Task: estimate the LAK result for fcc Ir.
Answer: DOS near EF (about ±0.2 eV) 0.917 states/eV per atom and Fermi-surface average of vF 7.860 10⁵ m/s

Q: What does PET-MAD-S 1.6 (machine-learned potential) give for SnGeO4 (space group Cmmm) (+1.5% uniaxial strain along [010])?
A: The lowest q = 0 optical phonon frequency ν_opt (minus sign if imaginary) is 137.6 cm^-1.

Task: estimate the GFN1-xTB (tight binding) result for Al₂GaInP₄ (space group Cm, monoclinic) (biaxially strained by -1.5% in the (001) plane).
Answer: mean atomic volume 22 Å³ per atom

Q: What does HSE03 give for SnCe₃O₈ (space group C2/m, monoclinic)?
A: The calculated Eg^dir is 3.161 eV.

Q: What does PBE+D3(BJ) give for LuNbP2I2 (space group Pm) (+4.5% biaxial strain in the (100) plane, other dimensions held)?
A: The calculated band gap is 1.0 eV.

Task: estimate the DFT (PBEsol) result for AgAu₇Ni₅Sb₃ (space group Amm2, orthorhombic).
Answer: density 13.80 g/cm3, mean nearest-neighbour (NN) spacing 2.653 Å, a 9.136 Å, lattice parameter b 5.588 Å, unit-cell parameter c 10.11 Å and average distance from the Sb site to its 12 nearest neighbors 2.890 Å

Q: What does DFT (PBEsol) give for HfGeO4 (space group I41/a) (remark: doubtful)?
A: The direction-averaged hole mass mh (harmonic mean) is 1.341 m_0.

Task: estimate the SevenNet-l3i5+D3(BJ) (machine-learned potential) result for CuAu-ordered Ga₀.₅Al₀.₅N (space group P4̄m2, tetragonal).
Answer: energy per atom referenced to the Pmn21 structure 3.72 meV/atom

Q: What does DFT (PBEsol) give for Mg₃CTe (space group Pm3̄m, cubic) (biaxially strained by +2.4% in the (001) plane)?
A: The lowest q = 0 optical phonon frequency ν_opt (minus sign if imaginary) is 102.0 cm^-1.

Q: What does DFT (PBEsol) give for ZnGeSi2N4 (space group I-4) (-1% uniaxial strain along [001])?
A: The mean ε_trans is 0.375 %.

Task: estimate the vdW-DF-cx result for a two-dimensional crystal of MoW₂Ta₂S₁₀ (remark: doubtful: it includes the strain energy of another functional's geometry).
Answer: enthalpy of formation -1.0 eV/atom

Task: estimate the DFT-LDA result for Al₁₀W₃NbTi₂ (space group P4mm, tetragonal).
Answer: enthalpy of formation -0.2 eV/atom

Task: estimate the DFT (PBE) result for AuAlCr4S8 (space group F-43m).
Answer: magnetic moment 0.9 Bohr magnetons per atom

Q: What does DFT (PBEsol) give for Zr3Nb2C5 (space group I4/mmm)?
A: The DOS near EF (about ±0.2 eV) is 0.302 states/eV per atom.

Task: estimate the r2SCAN meta-GGA result for NiVSi (space group F4̄3m, cubic) (sheared by +3.38% between the [001] and [110] axes).
Answer: DOS near EF (about ±0.2 eV) 1.087 states/eV per atom, Fermi-surface average of vF 1.532 10⁵ m/s, degree of spin polarisation around EF 95.12 % and maximum site-projected spin moment 0.948 μ_B

Task: estimate the DFT (PBE) result for Zn₂HgMgS₄ (space group P3m1, trigonal) (biaxially strained by +2.4% in the (0001) plane, cell otherwise fixed).
Answer: mean nearest-neighbour (NN) spacing 2.436 Å, distance from mercury to the closest atom in its first coordination shell 2.572 Å and longest center-to-vertex distance in the Hg coordination polyhedron 2.603 Å